{"formula": "orthorhombic Hf0.5Zr0.5O2 slab between the (111) surfaces of two TiN electrodes, with a further 5.6 O atoms per square nanometre", "case": "Ti atom (bonded to 3 N at 2.06 to 2.13 Å, 1 C at 2.08 Å and 2 O at 2.14 to 2.23 Å; bonded to the added C; in the electrode's outer plane that the polarization points towards) at C on O's site (1.4 Å outside the electrode's outer plane that the polarization points towards) in a stack", "xc": "LAK ΔSCF on r²SCAN geometries", "remark": "atoms' shifts narrowly missed their lab check; one small model of the interface; the oxide has a head-to-head domain wall", "Ti 2p3/2 CEBE (zero at EF, scale calibrated to one measured line) [eV]": 454.66, "Ti 2p XPS chemical shift from the mean line of the electrode interior in the defect-free stack [eV]": -0.36}
{"formula": "bare Ru(0001) surface", "case": "H2O adsorbed on a full inhibitor layer of acetic acid (bound by AcOH → C2H3O2* + ½ H2; 7.6 per nm²), supercell area of 1.57 nm²", "xc": "r²SCAN+rVV10", "remark": "includes a rearrangement of the surface", "nearest-neighbor distance from the molecule's O to surface Ru [Å]": 2.14, "nearest-neighbor distance from the molecule's H to surface O [Å]": 1.62, "sum of the Bader net atomic charges over the adsorbed molecule [e]": 0.09}
{"formula": "missing oxygen atom in amorphous In-Ga oxide with an In-to-Ga atomic ratio of 1:1", "case": "N = 180 atoms, sample 6, EF − E_CBM = 0, with respect to ½O2", "xc": "HSE", "remark": "a learned potential made the glass; not checked against measurements", "ΔEf of the most stable configuration among the sites, q = +2 [eV]": 1.93, "ΔEf of the most stable configuration among the sites, q = 0 [eV]": 2.65}
{"formula": "Si-terminated IrSi(011) with one Ir atom 0.6 Å below the surface replaced by Sn", "case": "lattice parameters b < a < c, Sn moves off the lattice site on relaxation", "xc": "r²SCAN+rVV10 on rescaled rev-vdW-DF2 geometries", "remark": "the same calculation in rev-vdW-DF2 missed its lab check on pure metals; metastable, as the impurity lies lower away from the site", "substitutional defect formation energy with chemical potentials from solid α-Sn and solid Ir [eV]": 0.38}